Q: What does r²SCAN+U shifted to the HSE06 gap give for CaMg30VO32 (P4/mmm)?
A: The refractive index at long wavelengths is 1.72, the electronic permittivity is 2.95, the refractive index at 589 nm is 1.74, the birefringence at long wavelengths is 0.001, the birefringence at 589 nm is 0.001 and the Abbe number is 60.

Q: What does r²SCAN give for Yb4Ru7Sb6 (Im-3m)?
A: The states at Fermi level with spin-orbit coupling is 1.29 per eV per atom.

Q: What does r²SCAN+rVV10 give for MgCdI4 (R-3m)?
A: The electron density of states mass is 2.0 m_e, the effective density of conduction states at 300 K is 7e+19 per cm³, the distance to the next conduction band is 1.17 eV, the hole mass is 2.1 m_e, the hole density of states mass is 6.7 m_e and the effective density of valence states at 300 K is 4.3e+20 per cm³.

Task: estimate the r²SCAN+rVV10 result for Sn2AsTe (R-3m).
Answer: bulk modulus 59 GPa